DFT results

Within DFT (r2SCAN), tetragonal barium palladium antimonide Ba5Pd2Sb (I4/mcm) is found to have an energy of formation of -0.70 eV/atom.

Within DFT (r2SCAN), tetragonal Sc-Co-Ga compound Sc5CoGa4 (P4/mmm) is found to have an energy of formation of -0.60 eV/atom.

Within DFT (r2SCAN), rhombohedral Ta-V-Rh compound Ta3V3Rh2 (R32) is found to have an energy of formation of -0.34 eV/atom.

Within r²SCAN+rVV10, monoclinic C10H18N2S2 (C2/c) is found to have an energy of formation of -0.11 eV/atom.

Within DFT (r2SCAN), rhombohedral Ca-Pd-Pt compound Ca2Pd3Pt (R-3m) is found to have an energy of formation of -0.80 eV/atom.

Within DFT (r2SCAN), tetragonal yttrium ruthenium germanide YRu2Ge2 (I4/mmm) is found to have an energy of formation of -0.70 eV/atom.

Within DFT (r2SCAN), orthorhombic potassium plutonium fluoride K2Pu2F7 (Cmmm) is found to have an energy of formation of -3.58 eV/atom.

rhombohedral thallium barium zinc fluoride Tl2BaZnF6 (R-3) was studied in DFT (r2SCAN), where its energy of formation equals -2.75 eV/atom.

monoclinic thallium plutonium vanadium sulfide Tl3Pu2VS6 (C2/m) was studied in DFT (r2SCAN), where its energy of formation equals -1.31 eV/atom.

Within r²SCAN+rVV10, hexagonal rubidium silver telluride RbAgTe (P63/mmc) is found to have an energy of formation of -0.75 eV/atom.

Within DFT (r2SCAN), tetragonal Hf-Ir-Ga compound HfIr3Ga2 (P4/mmm) is found to have an energy of formation of -0.68 eV/atom.

tetragonal Sc-Cu-Ga compound ScCu5Ga2 (P4/mmm) was studied in DFT (r2SCAN), where its energy of formation equals -0.19 eV/atom.

Within DFT (r2SCAN), tetragonal La-Cu-Zn-Ga compound La2Cu3Zn4Ga (P-4m2) is found to have an energy of formation of -0.31 eV/atom.

Within DFT (r2SCAN), tetragonal Ca-Ag-In compound CaAgIn5 (P4/mmm) is found to have an energy of formation of -0.26 eV/atom.

tetragonal strontium iron carbide SrFe2C2 (I4/mmm) was studied in DFT (r2SCAN), where its energy of formation equals 0.05 eV/atom.

Within r²SCAN+rVV10, monoclinic rubidium promethium uranium sulfide Rb2Pm2US6 (C2/m) is found to have an energy of formation of -2.04 eV/atom.

Within r²SCAN+rVV10, triclinic C12H13Cl3N4O (P-1) is found to have an energy of formation of -0.09 eV/atom.

Within DFT (r2SCAN), orthorhombic Ca-Ag-Zn-Ga compound CaAg2ZnGa (Imm2) is found to have an energy of formation of -0.22 eV/atom.

Within r²SCAN+U+rVV10, TlMnSbCl6 (P312) is found to have an energy of formation of -1.22 eV/atom.

La3CeO4Se3 (Amm2) was studied in DFT (r2SCAN), where its energy of formation equals -3.11 eV/atom.

Within DFT (r2SCAN), orthorhombic strontium europium silicide SrEuSi (Pnma) is found to have an energy of formation of -0.50 eV/atom.

La3RuGa2 (Pnma) was studied in DFT (r2SCAN), where its energy of formation equals -0.54 eV/atom.

Rb6ScSe4 (P63mc) was studied in r²SCAN+rVV10, where its energy of formation equals -1.40 eV/atom.

triclinic C17H10ClN3O2 (P-1) was studied in r²SCAN+rVV10, where its energy of formation equals -0.05 eV/atom.

triclinic sodium bismuth copper fluoride Na2BiCuF8 (P-1) was studied in r²SCAN+U, where its energy of formation equals -2.38 eV/atom.

Within DFT (r2SCAN), tetragonal Ca-Y-Pd compound CaY2Pd9 (P4/mmm) is found to have an energy of formation of -0.76 eV/atom.

tetragonal lanthanum indium germanide LaInGe2 (P4/mmm) was studied in DFT (r2SCAN), where its energy of formation equals -0.47 eV/atom.

monoclinic Rb3PCl6 (P21/c) was studied in r²SCAN+rVV10, where its energy of formation equals -1.64 eV/atom.

rhombohedral Ta-Mn-Al compound TaMnAl (R-3m) was studied in DFT (r2SCAN), where its energy of formation equals -0.25 eV/atom.

Within DFT (r2SCAN), monoclinic Ce6BO6N3 (P21) is found to have an energy of formation of -2.90 eV/atom.

rhombohedral rubidium mercury neptunium bromide Rb2HgNpBr6 (R-3) was studied in r²SCAN+rVV10, where its energy of formation equals -1.60 eV/atom.

orthorhombic Ag-Zn-Ga compound Ag4ZnGa2 (Immm) was studied in DFT (r2SCAN), where its energy of formation equals 0.02 eV/atom.